We ran a collision-limit estimate on ωB97M(2)//PBE0-D3(BJ) on the gas-phase reaction AsH2(SMe) → AsH2 + SMe (remark: not checked against measurements) and found that its log10 of an upper bound on the high-pressure rate constant in s⁻¹ at 200 °C is -8.9, its log10 of an upper bound on the high-pressure rate constant in s⁻¹ at 300 °C is -4.2 and its log10 of an upper bound on the high-pressure rate constant in s⁻¹ at 400 °C is -1.0. We ran a collision-limit estimate on ωB97M(2)//PBE0-D3(BJ) on the gas-phase reaction ZnMe(NHEt) → ZnMe + NHEt (remark: not checked against measurements) and found that its log10 of an upper bound on the high-pressure rate constant in s⁻¹ at 200 °C is -18.5, its log10 of an upper bound on the high-pressure rate constant in s⁻¹ at 300 °C is -12.1 and its log10 of an upper bound on the high-pressure rate constant in s⁻¹ at 400 °C is -7.6. When the gas-phase reaction Zr(NHiPr)(NMe2)3 → Zr(NMe2)3 + NHiPr is calculated with a collision-limit estimate on CCSD(T)//PBE0-D3(BJ) (remark: not checked against measurements), the log10 of an upper bound on the high-pressure rate constant in s⁻¹ at 200 °C is -24.0, the log10 of an upper bound on the high-pressure rate constant in s⁻¹ at 300 °C is -16.3 and the log10 of an upper bound on the high-pressure rate constant in s⁻¹ at 400 °C is -10.9. We ran a collision-limit estimate on ωB97M(2)//PBE0-D3(BJ) on the gas-phase reaction [AgH]2 → 2 AgH (remark: not checked against measurements) and found that its log10 of an upper bound on the high-pressure rate constant in s⁻¹ at 200 °C is 2.5, its log10 of an upper bound on the high-pressure rate constant in s⁻¹ at 300 °C is 4.7 and its log10 of an upper bound on the high-pressure rate constant in s⁻¹ at 400 °C is 6.2. We ran a collision-limit estimate on CCSD(T)//PBE0-D3(BJ) on the gas-phase reaction SiH(OMe)3 → Si(OMe)3 + H (remark: not checked against measurements) and found that its log10 of an upper bound on the high-pressure rate constant in s⁻¹ at 200 °C is -28.7, its log10 of an upper bound on the high-pressure rate constant in s⁻¹ at 300 °C is -20.8 and its log10 of an upper bound on the high-pressure rate constant in s⁻¹ at 400 °C is -15.2. We ran a collision-limit estimate on CCSD(T)//PBE0-D3(BJ) on the gas-phase reaction SiF3 → SiF2 + F (remark: not checked against measurements) and found that its log10 of an upper bound on the high-pressure rate constant in s⁻¹ at 200 °C is -31.2, its log10 of an upper bound on the high-pressure rate constant in s⁻¹ at 300 °C is -22.8 and its log10 of an upper bound on the high-pressure rate constant in s⁻¹ at 400 °C is -16.9. We ran a collision-limit estimate on CCSD(T)//PBE0-D3(BJ) on the gas-phase reaction Hf(SiMe3)(OMe)3 → Hf(OMe)3 + SiMe3 (remark: not checked against measurements) and found that its log10 of an upper bound on the high-pressure rate constant in s⁻¹ at 200 °C is -9.0, its log10 of an upper bound on the high-pressure rate constant in s⁻¹ at 300 °C is -3.8 and its log10 of an upper bound on the high-pressure rate constant in s⁻¹ at 400 °C is -0.2. We ran a collision-limit estimate on r2SCAN-D4//PBE0-D3(BJ) on the gas-phase reaction [Y(SiH3)3]2 → 2 Y(SiH3)3 (remark: not checked against measurements) and found that its log10 of an upper bound on the high-pressure rate constant in s⁻¹ at 200 °C is -17.1, its log10 of an upper bound on the high-pressure rate constant in s⁻¹ at 300 °C is -10.2 and its log10 of an upper bound on the high-pressure rate constant in s⁻¹ at 400 °C is -5.3. When the gas-phase reaction InMe2(CH2tBu) → InMe2 + CH2tBu is calculated with a collision-limit estimate on PBE0-D3(BJ) (remark: not checked against measurements), the log10 of an upper bound on the high-pressure rate constant in s⁻¹ at 200 °C is -6.9, the log10 of an upper bound on the high-pressure rate constant in s⁻¹ at 300 °C is -2.2 and the log10 of an upper bound on the high-pressure rate constant in s⁻¹ at 400 °C is 1.1. We ran a collision-limit estimate on ωB97M(2)//PBE0-D3(BJ) on the gas-phase reaction RhCp(CO)2 → RhCp(CO) + CO (remark: not checked against measurements; a ground state's spin is unsure) and found that its log10 of an upper bound on the high-pressure rate constant in s⁻¹ at 200 °C is -7.9, its log10 of an upper bound on the high-pressure rate constant in s⁻¹ at 300 °C is -3.4 and its log10 of an upper bound on the high-pressure rate constant in s⁻¹ at 400 °C is -0.2. When the gas-phase reaction HfCp2H2 → HfCp2H + H is calculated with a collision-limit estimate on PBE0-D3(BJ) (remark: not checked against measurements), the log10 of an upper bound on the high-pressure rate constant in s⁻¹ at 200 °C is -16.0, the log10 of an upper bound on the high-pressure rate constant in s⁻¹ at 300 °C is -10.3 and the log10 of an upper bound on the high-pressure rate constant in s⁻¹ at 400 °C is -6.3. When the gas-phase reaction [InH2(SMe)]2 → 2 InH2(SMe) is calculated with a collision-limit estimate on r2SCAN-D4//PBE0-D3(BJ) (remark: not checked against measurements), the log10 of an upper bound on the high-pressure rate constant in s⁻¹ at 200 °C is 1.5, the log10 of an upper bound on the high-pressure rate constant in s⁻¹ at 300 °C is 4.6 and the log10 of an upper bound on the high-pressure rate constant in s⁻¹ at 400 °C is 6.8.